Computed values

We ran SCAN0 on CaHfSe₃ (Amm2) and found that its calculated band gap is 1.57 eV.
We ran r2SCAN+SOC on WNi4 (I4/m) and found that its density of states within about 0.2 eV of the Fermi level is 0.861 states/eV per atom.
We ran PET-OMat-S (machine-learned potential) on Ca₃Ag₂Sn (P4/mmm) (on the lattice of Ca3Ag2Ga) and found that its elastic constant C11 is 48.78 GPa, its elastic constant C12 is 48.77 GPa, its elastic constant C13 is 33.71 GPa, its elastic constant C33 is 67.64 GPa and its elastic constant C44 is 28.34 GPa.
We ran r2SCAN+D3(BJ) on C₄₂H₂₄N₁₆S₂ (P-1) and found that its density is 1.459 g/cm³, its mean distance to the nearest neighbour is 1.172 Å, its lattice constant a is 6.849 Å, its lattice constant b is 11.72 Å, its lattice constant c is 11.73 Å and its mean distance from the S site to its 2 nearest neighbours is 1.348 Å.
When LaScOSe₂ (P4/nmm) is calculated with GGA-PBEsol, the volume is 21.6 Å³/atom.
When IrPd2Ge4 (P-1) (+1% uniaxial strain along [001]) is calculated with GGA-PBEsol (remark: doubtful: it relaxed to a cell whose proportions differ from the given one's by over 8%), the density of states within about 0.2 eV of the Fermi level is 0.297 states/eV per atom, the energy relative to the unstrained cell is 0.951 meV/atom and the uniaxial stress, positive in tension is 1.937 GPa.
When Fe2Pd9Bi (I4/mmm) (I4/mmm order with 56% unlike pairs) is calculated with GGA-PBEsol, the volume is 15.0 Å³/atom.
When RbLiGeF₆ (P312) (+2% biaxial strain in the (11-20) plane) is calculated with r²SCAN, the volume is 15.6 Å³/atom.